CuSc2SeS3 [R-3m] / r2SCAN / R at λ = 450 nm 32 % / R at λ = 550 nm 21 % / R at λ = 633 nm 15 % / R at λ = 650 nm 14 %
Hf3Mo2Pt [P-3m1] / r2SCAN / R at λ = 450 nm 52 % / R at λ = 550 nm 58 % / R at λ = 633 nm 62 % / R at λ = 650 nm 61 %
YPd3Ag2 [Cmmm] / r2SCAN / R at λ = 450 nm 47 % / R at λ = 550 nm 46 % / R at λ = 633 nm 48 % / R at λ = 650 nm 49 %
ScAg3Zn4 [P4/mmm] / r2SCAN / R at λ = 450 nm 52 % / R at λ = 550 nm 51 % / R at λ = 633 nm 55 % / R at λ = 650 nm 56 %
Ba2Pd5Au12 [R-3m] / r2SCAN / R at λ = 450 nm 49 % / R at λ = 550 nm 51 % / R at λ = 633 nm 52 % / R at λ = 650 nm 53 %
Sc3Ag8 [C2/m] / r2SCAN / R at λ = 450 nm 45 % / R at λ = 550 nm 51 % / R at λ = 633 nm 55 % / R at λ = 650 nm 56 %
Y2B4C [Immm] / r2SCAN / R at λ = 450 nm 39 % / R at λ = 550 nm 36 % / R at λ = 633 nm 47 % / R at λ = 650 nm 48 %
PdPt4Ag [P4/mmm] / r2SCAN / R at λ = 450 nm 67 % / R at λ = 550 nm 71 % / R at λ = 633 nm 75 % / R at λ = 650 nm 76 %
La4SbPTe2 [P2/m] / r²SCAN+rVV10 / R at λ = 450 nm 30 % / R at λ = 550 nm 29 % / R at λ = 633 nm 26 % / R at λ = 650 nm 24 %
LaAgZn2 [Fm-3m] / r2SCAN / R at λ = 450 nm 54 % / R at λ = 550 nm 61 % / R at λ = 633 nm 62 % / R at λ = 650 nm 62 %
Pd8Bi4S [Pmm2] / r2SCAN / R at λ = 450 nm 55 % / R at λ = 550 nm 59 % / R at λ = 633 nm 61 % / R at λ = 650 nm 61 %
TiPd4Zn2Sn [P4/mmm] / r2SCAN / R at λ = 450 nm 50 % / R at λ = 550 nm 56 % / R at λ = 633 nm 60 % / R at λ = 650 nm 59 %